{"compound": "Mg2GaNbN4", "space_group": "Pmn21", "method": "r2SCAN", "size of the Ga NMR quadrupolar coupling CQ [MHz]": 7.33, "frequency of the uppermost Ga NQR line [MHz]": 3.80, "niobium electric field gradient (Vzz) [×10²¹ V/m²]": 6.29, "niobium electric field gradient (EFG) asymmetry parameter": 0.86, "size of the Nb NMR quadrupolar coupling CQ [MHz]": 48.6, "frequency of the uppermost Nb NQR line [MHz]": 7.60}
{"compound": "Bi₄SY₅", "space_group": "#87", "method": "r²SCAN+rVV10", "size of the S NMR quadrupolar coupling CQ [MHz]": 1.90, "frequency of the uppermost S NQR line [MHz]": 0.949}
{"compound": "La2Co2O7", "space_group": "I-4", "method": "r²SCAN+U", "size of the Co NMR quadrupolar coupling CQ [MHz]": 87.5, "frequency of the uppermost Co NQR line [MHz]": 18.7}
{"compound": "LaSbZn", "space_group": "#156", "method": "r²SCAN+rVV10", "size of the Zn NMR quadrupolar coupling CQ [MHz]": 4.55, "frequency of the uppermost Zn NQR line [MHz]": 1.37, "antimony electric field gradient (Vzz) [×10²¹ V/m²]": -7.72, "antimony electric field gradient (EFG) asymmetry parameter": 0.00, "size of the Sb NMR quadrupolar coupling CQ [MHz]": 101, "frequency of the uppermost Sb NQR line [MHz]": 30.4}
{"compound": "CaCuGa₂Ni", "space_group": "#119", "method": "r2SCAN", "size of the Ni NMR quadrupolar coupling CQ [MHz]": 1.55, "frequency of the uppermost Ni NQR line [MHz]": 0.777, "copper electric field gradient (Vzz) [×10²¹ V/m²]": 1.83, "copper electric field gradient (EFG) asymmetry parameter": 0.00, "size of the Cu NMR quadrupolar coupling CQ [MHz]": 9.73, "frequency of the uppermost Cu NQR line [MHz]": 4.86}
{"compound": "ThRuIn", "space_group": "C2/m", "method": "r2SCAN", "size of the Ru NMR quadrupolar coupling CQ [MHz]": 221, "frequency of the uppermost Ru NQR line [MHz]": 62.9, "indium electric field gradient (Vzz) [×10²¹ V/m²]": 11.0, "indium electric field gradient (EFG) asymmetry parameter": 0.87, "size of the In NMR quadrupolar coupling CQ [MHz]": 205, "frequency of the uppermost In NQR line [MHz]": 32.0}
{"compound": "GaO₄Ru", "space_group": "#14", "method": "r2SCAN", "size of the Ru NMR quadrupolar coupling CQ [MHz]": 63.2, "frequency of the uppermost Ru NQR line [MHz]": 17.4}
{"compound": "BCa₂HN₂", "space_group": "#62", "method": "r2SCAN", "size of the H NMR quadrupolar coupling CQ [MHz]": 0.0021, "frequency of the uppermost H NQR line [MHz]": 0.002}
{"compound": "Ag₃Br₂I", "space_group": "#44", "method": "r²SCAN+rVV10", "size of the Br NMR quadrupolar coupling CQ [MHz]": 28.6, "frequency of the uppermost Br NQR line [MHz]": 14.8}
{"compound": "BaIn₄Ni", "space_group": "#63", "method": "r2SCAN", "size of the Ni NMR quadrupolar coupling CQ [MHz]": 3.20, "frequency of the uppermost Ni NQR line [MHz]": 1.61}
{"compound": "LaRuSn₂", "space_group": "#11", "method": "r2SCAN", "size of the Ru NMR quadrupolar coupling CQ [MHz]": 62.1, "frequency of the uppermost Ru NQR line [MHz]": 18.0}
{"compound": "As₂O₆Sr", "space_group": "#193", "method": "r2SCAN", "size of the As NMR quadrupolar coupling CQ [MHz]": 7.59, "frequency of the uppermost As NQR line [MHz]": 3.80, "oxygen electric field gradient (Vzz) [×10²¹ V/m²]": -11.0, "oxygen electric field gradient (EFG) asymmetry parameter": 0.94, "size of the O NMR quadrupolar coupling CQ [MHz]": 6.80, "frequency of the uppermost O NQR line [MHz]": 1.82}
{"compound": "Cl₆Cs₂RbTi", "space_group": "#12", "method": "r²SCAN+U+rVV10", "size of the Rb NMR quadrupolar coupling CQ [MHz]": 1.61, "frequency of the uppermost Rb NQR line [MHz]": 0.826, "titanium electric field gradient (Vzz) [×10²¹ V/m²]": 8.71, "titanium electric field gradient (EFG) asymmetry parameter": 0.17, "size of the Ti NMR quadrupolar coupling CQ [MHz]": 52.0, "frequency of the uppermost Ti NQR line [MHz]": 11.1}
{"compound": "CuInPt₆", "space_group": "#123", "method": "r2SCAN", "size of the In NMR quadrupolar coupling CQ [MHz]": 6.87, "frequency of the uppermost In NQR line [MHz]": 1.15}
{"compound": "Al₃Ca₃CuGe₂", "space_group": "#189", "method": "r2SCAN", "size of the Cu NMR quadrupolar coupling CQ [MHz]": 7.30, "frequency of the uppermost Cu NQR line [MHz]": 3.65, "aluminum electric field gradient (Vzz) [×10²¹ V/m²]": -1.24, "aluminum electric field gradient (EFG) asymmetry parameter": 0.19, "size of the Al NMR quadrupolar coupling CQ [MHz]": 4.38, "frequency of the uppermost Al NQR line [MHz]": 1.31}
{"compound": "ScIn2NpO8", "space_group": "Cmmm", "method": "r2SCAN", "size of the In NMR quadrupolar coupling CQ [MHz]": 219, "frequency of the uppermost In NQR line [MHz]": 35.6}
{"compound": "MgNi2In2", "space_group": "P-3m1", "method": "r2SCAN", "size of the Ni NMR quadrupolar coupling CQ [MHz]": 0.720, "frequency of the uppermost Ni NQR line [MHz]": 0.360, "indium electric field gradient (Vzz) [×10²¹ V/m²]": -12.9, "indium electric field gradient (EFG) asymmetry parameter": 0.00, "size of the In NMR quadrupolar coupling CQ [MHz]": 241, "frequency of the uppermost In NQR line [MHz]": 40.2}
{"compound": "MgMn₂Pd₃", "space_group": "#10", "method": "r2SCAN", "size of the Mn NMR quadrupolar coupling CQ [MHz]": 11.7, "frequency of the uppermost Mn NQR line [MHz]": 3.51}
{"compound": "CaInMg", "space_group": "#139", "method": "r2SCAN", "size of the Mg NMR quadrupolar coupling CQ [MHz]": 4.30, "frequency of the uppermost Mg NQR line [MHz]": 1.24, "indium electric field gradient (Vzz) [×10²¹ V/m²]": 5.86, "indium electric field gradient (EFG) asymmetry parameter": 0.00, "size of the In NMR quadrupolar coupling CQ [MHz]": 109, "frequency of the uppermost In NQR line [MHz]": 18.2}
{"compound": "LaIr2Zn4", "space_group": "P42/mnm", "method": "r2SCAN", "size of the Zn NMR quadrupolar coupling CQ [MHz]": 21.5, "frequency of the uppermost Zn NQR line [MHz]": 6.20}
{"compound": "HfZrRh2Cu2In2", "space_group": "P-4m2", "method": "r2SCAN", "size of the Zr NMR quadrupolar coupling CQ [MHz]": 1.33, "frequency of the uppermost Zr NQR line [MHz]": 0.398, "rhodium electric field gradient (Vzz) [×10²¹ V/m²]": 0.16, "rhodium electric field gradient (EFG) asymmetry parameter": 0.23, "copper electric field gradient (Vzz) [×10²¹ V/m²]": 0.27, "copper electric field gradient (EFG) asymmetry parameter": 0.93}
{"compound": "AlCu₂La₂", "space_group": "#127", "method": "r2SCAN", "size of the Cu NMR quadrupolar coupling CQ [MHz]": 35.4, "frequency of the uppermost Cu NQR line [MHz]": 17.8, "aluminum electric field gradient (Vzz) [×10²¹ V/m²]": 1.25, "aluminum electric field gradient (EFG) asymmetry parameter": 0.00, "size of the Al NMR quadrupolar coupling CQ [MHz]": 4.44, "frequency of the uppermost Al NQR line [MHz]": 1.33}
{"compound": "B₆C₃Th₂Zr", "space_group": "#191", "method": "r2SCAN", "size of the Zr NMR quadrupolar coupling CQ [MHz]": 2.78, "frequency of the uppermost Zr NQR line [MHz]": 0.835, "boron electric field gradient (Vzz) [×10²¹ V/m²]": 0.98, "boron electric field gradient (EFG) asymmetry parameter": 0.65, "size of the B NMR quadrupolar coupling CQ [MHz]": 0.958, "frequency of the uppermost B NQR line [MHz]": 0.511}
{"compound": "BaHfTe3", "space_group": "Pnma", "method": "r²SCAN+rVV10", "size of the Hf NMR quadrupolar coupling CQ [MHz]": 669, "frequency of the uppermost Hf NQR line [MHz]": 143}
{"compound": "BrClZn", "space_group": "#36", "method": "r²SCAN+rVV10", "size of the Br NMR quadrupolar coupling CQ [MHz]": 201, "frequency of the uppermost Br NQR line [MHz]": 105, "chlorine electric field gradient (Vzz) [×10²¹ V/m²]": -11.6, "chlorine electric field gradient (EFG) asymmetry parameter": 0.98, "size of the Cl NMR quadrupolar coupling CQ [MHz]": 22.9, "frequency of the uppermost Cl NQR line [MHz]": 13.1}
{"compound": "Li2LaNpO6", "space_group": "R-3", "method": "r2SCAN", "size of the O NMR quadrupolar coupling CQ [MHz]": 1.96, "frequency of the uppermost O NQR line [MHz]": 0.576}
{"compound": "Ca₂Mn(AsO₄)₂·2H₂O", "space_group": "#14", "method": "r²SCAN+U", "size of the Mn NMR quadrupolar coupling CQ [MHz]": 24.2, "frequency of the uppermost Mn NQR line [MHz]": 6.99, "arsenic electric field gradient (Vzz) [×10²¹ V/m²]": -3.75, "arsenic electric field gradient (EFG) asymmetry parameter": 0.64, "size of the As NMR quadrupolar coupling CQ [MHz]": 28.2, "frequency of the uppermost As NQR line [MHz]": 15.0}
{"compound": "C₂₄H₂₄CuN₆O₁₄S₂", "space_group": "#2", "method": "r²SCAN+rVV10", "size of the S NMR quadrupolar coupling CQ [MHz]": 28.6, "frequency of the uppermost S NQR line [MHz]": 15.9}
{"compound": "BaNbO(IO3)5", "space_group": "Cc", "method": "r2SCAN", "size of the Nb NMR quadrupolar coupling CQ [MHz]": 10.0, "frequency of the uppermost Nb NQR line [MHz]": 1.57}
{"compound": "RuAsO4", "space_group": "I41md", "method": "r2SCAN", "size of the As NMR quadrupolar coupling CQ [MHz]": 53.2, "frequency of the uppermost As NQR line [MHz]": 27.6}
{"compound": "Ca₂GaNi₄Si₃", "space_group": "#115", "method": "r2SCAN", "size of the Ga NMR quadrupolar coupling CQ [MHz]": 14.2, "frequency of the uppermost Ga NQR line [MHz]": 7.09}
{"compound": "BaAu4Ge2", "space_group": "C2/m", "method": "r2SCAN", "size of the Ge NMR quadrupolar coupling CQ [MHz]": 38.8, "frequency of the uppermost Ge NQR line [MHz]": 6.46}